Simulation summary

Fe$_{2}$Ni (space group I4/mmm, tetragonal); DFT (r2SCAN); modulus of rigidity: 41 GPa; elastic modulus: 114 GPa